PET-OMat-S (machine-learned potential) gives trigonal Sc2TiN3 (space group P-3m1) a formation energy of -1.91 eV per atom.